Si, O-vacancy pair (O_i–v_Si), charge +1, spin 1/2, about C2v symmetry, nucleus: Si with 3 Si at 2.32 to 2.33 Å, with the most spin, mean of 2 alike by PBEsol on HSE06 geometries (remark: another electronic state than HSE06's; the isotropic part lacks core polarization) → isotropic ²⁹Si hyperfine parameter A_iso -12.2 MHz, ²⁹Si dipolar hyperfine coupling T (A∥ = a_iso + 2T) -8.09 MHz